DFT results

When KAs$_2$Se$_4$ in No. 2 is calculated with r2SCAN + SOC, the valence spin splitting is 0.00 meV, the valence spin splitting coefficient α is 0.00 eV Å, the conduction spin splitting is 0.00 meV and the conduction spin splitting coefficient α is 0.00 eV Å.
We ran r2SCAN + SOC on C$_{11}$H$_{12}$Cl$_2$ in No. 2 and found that its valence spin splitting is 0.00 meV, its valence spin splitting coefficient α is 0.00 eV Å, its conduction spin splitting is 0.00 meV and its conduction spin splitting coefficient α is 0.00 eV Å.
We ran r2SCAN + SOC on K$_2$Tl$_3$NpS$_6$ (potassium thallium neptunium sulfide) in No. 12 and found that its valence spin splitting is 0.00 meV, its valence spin splitting coefficient α is 0.00 eV Å, its conduction spin splitting is 0.00 meV and its conduction spin splitting coefficient α is 0.00 eV Å.
When C$_{12}$H$_{16}$N$_6$O$_{10}$ in No. 2 is calculated with r2SCAN + SOC, the valence spin splitting is 0.00 meV, the valence spin splitting coefficient α is 0.00 eV Å, the conduction spin splitting is 0.00 meV and the conduction spin splitting coefficient α is 0.00 eV Å.
When BaCdSbI in R-3m is calculated with r2SCAN + SOC, the valence spin splitting is 0.00 meV, the valence spin splitting coefficient α is 0.00 eV Å, the conduction spin splitting is 0.00 meV and the conduction spin splitting coefficient α is 0.00 eV Å.
When CsTl$_2$CdF$_5$ (cesium thallium cadmium fluoride) in No. 71 is calculated with r2SCAN + SOC, the valence spin splitting is 0.00 meV, the valence spin splitting coefficient α is 0.00 eV Å, the conduction spin splitting is 0.00 meV and the conduction spin splitting coefficient α is 0.00 eV Å.
When C$_9$H$_{12}$BIO$_5$ in No. 2 is calculated with r2SCAN + SOC, the valence spin splitting is 0.00 meV, the valence spin splitting coefficient α is 0.00 eV Å, the conduction spin splitting is 0.00 meV and the conduction spin splitting coefficient α is 0.00 eV Å.
When alpha-LiGaSiO$_4$ is calculated with r2SCAN + SOC, the valence spin splitting is 1 meV and the conduction spin splitting is 0.00 meV.
We ran r2SCAN + SOC on Cs$_3$CaHg$_2$Cl$_9$ (cesium calcium mercury chloride) in No. 164 and found that its valence spin splitting is 0.00 meV, its valence spin splitting coefficient α is 0.00 eV Å, its conduction spin splitting is 0.00 meV and its conduction spin splitting coefficient α is 0.00 eV Å.
When pure-silica zeolite A (SiO$_2$) is calculated with r2SCAN + SOC, the valence spin splitting is 0.00 meV, the valence spin splitting coefficient α is 0.00 eV Å, the conduction spin splitting is 0.00 meV and the conduction spin splitting coefficient α is 0.00 eV Å.
We ran r2SCAN + SOC on NaZnInCl$_6$ (sodium zinc indium chloride) in No. 163 and found that its valence spin splitting is 0.00 meV, its valence spin splitting coefficient α is 0.00 eV Å, its conduction spin splitting is 0.00 meV and its conduction spin splitting coefficient α is 0.00 eV Å.
We ran r2SCAN + SOC on Ag$_2$PdP$_2$O$_7$ in No. 15 and found that its valence spin splitting is 0.00 meV, its valence spin splitting coefficient α is 0.00 eV Å, its conduction spin splitting is 0.00 meV and its conduction spin splitting coefficient α is 0.00 eV Å.
When ZnInF$_3$ (zinc indium fluoride) in No. 63 is calculated with r2SCAN + SOC, the valence spin splitting is 0.00 meV, the valence spin splitting coefficient α is 0.00 eV Å, the conduction spin splitting is 0.00 meV and the conduction spin splitting coefficient α is 0.00 eV Å.
When K$_2$Li$_4$BiSb (potassium lithium bismuth antimonide) in No. 25 is calculated with r2SCAN + SOC, the valence spin splitting is 0.00 meV and the conduction spin splitting is 0.00 meV.
We ran r2SCAN + SOC on SrCaSn$_2$Te$_4$ (strontium calcium tin telluride) in No. 10 and found that its valence spin splitting is 0.00 meV, its valence spin splitting coefficient α is 0.00 eV Å, its conduction spin splitting is 0.00 meV and its conduction spin splitting coefficient α is 0.00 eV Å.
When CsHgInF6 in Imma is calculated with r2SCAN + SOC, the valence spin splitting is 0.00 meV, the valence spin splitting coefficient α is 0.00 eV Å, the conduction spin splitting is 0.00 meV and the conduction spin splitting coefficient α is 0.00 eV Å.
When SrAg$_2$V$_4$O$_{12}$ (strontium silver vanadium oxide) in No. 125 is calculated with r2SCAN + SOC, the valence spin splitting is 0.00 meV, the valence spin splitting coefficient α is 0.00 eV Å, the conduction spin splitting is 0.00 meV and the conduction spin splitting coefficient α is 0.00 eV Å.
We ran r2SCAN + SOC on KAg$_2$PSe$_3$S in No. 8 and found that its valence spin splitting is 0.00 meV, its valence spin splitting coefficient α is 0.10 eV Å, its conduction spin splitting is 0.00 meV and its conduction spin splitting coefficient α is 0.10 eV Å.
We ran r2SCAN + SOC on Fr$_2$S$_3$ (francium sulfide) in No. 36 and found that its valence spin splitting is 25 meV, its conduction spin splitting is 2 meV and its conduction spin splitting coefficient α is 0.06 eV Å.
We ran r2SCAN + SOC on lithium indium diphosphate in No. 4 and found that its valence spin splitting is 1 meV and its conduction spin splitting is 0.00 meV.
When C$_{10}$H$_{10}$N$_4$O in No. 9 is calculated with r2SCAN + SOC, the valence spin splitting is 0.00 meV and the conduction spin splitting is 0.00 meV.
When Ra$_2$PtH$_4$ (radium platinum hydride) in No. 139 is calculated with r2SCAN + SOC, the valence spin splitting is 0.00 meV, the valence spin splitting coefficient α is 0.00 eV Å, the conduction spin splitting is 0.00 meV and the conduction spin splitting coefficient α is 0.00 eV Å.
We ran r2SCAN + SOC on KSrSb in P4/nmm and found that its valence spin splitting is 0.00 meV, its valence spin splitting coefficient α is 0.00 eV Å, its conduction spin splitting is 0.00 meV and its conduction spin splitting coefficient α is 0.00 eV Å.
We ran r2SCAN + SOC on C10H8N4 in P-1 and found that its valence spin splitting is 0.00 meV, its valence spin splitting coefficient α is 0.00 eV Å, its conduction spin splitting is 0.00 meV and its conduction spin splitting coefficient α is 0.00 eV Å.
We ran r2SCAN + SOC on AcB2O4Br in P-1 and found that its valence spin splitting is 0.00 meV, its valence spin splitting coefficient α is 0.00 eV Å, its conduction spin splitting is 0.00 meV and its conduction spin splitting coefficient α is 0.00 eV Å.
When C$_{14}$H$_{32}$I$_4$P$_2$Se$_2$ in No. 2 is calculated with r2SCAN + SOC, the valence spin splitting is 0.00 meV, the valence spin splitting coefficient α is 0.00 eV Å, the conduction spin splitting is 0.00 meV and the conduction spin splitting coefficient α is 0.00 eV Å.
We ran r2SCAN + SOC on Sr$_2$BiInTe$_5$ (strontium bismuth indium telluride) in No. 36 and found that its valence spin splitting is 120 meV, its conduction spin splitting is 7 meV and its conduction spin splitting coefficient α is 0.38 eV Å.
When C$_{10}$H$_{14}$B$_2$Cl$_4$N$_2$O$_4$Pd in No. 2 is calculated with r2SCAN + SOC, the valence spin splitting is 0.00 meV, the valence spin splitting coefficient α is 0.00 eV Å, the conduction spin splitting is 0.00 meV and the conduction spin splitting coefficient α is 0.00 eV Å.
We ran r2SCAN + SOC on C$_6$H$_{13}$FO$_5$ in No. 4 and found that its valence spin splitting is 0.00 meV and its conduction spin splitting is 0.00 meV.
When RbBa(BF$_4$)F$_2$ in No. 1 is calculated with r2SCAN + SOC, the valence spin splitting is 0.00 meV and the conduction spin splitting is 0.00 meV.
When ZnTiNb2O8 in P2 is calculated with r2SCAN + SOC, the valence spin splitting is 1 meV, the conduction spin splitting is 9 meV and the conduction spin splitting coefficient α is 0.06 eV Å.
When KBr$_4$ (potassium bromide) in No. 2 is calculated with r2SCAN + SOC, the valence spin splitting is 0.00 meV, the valence spin splitting coefficient α is 0.00 eV Å, the conduction spin splitting is 0.00 meV and the conduction spin splitting coefficient α is 0.00 eV Å.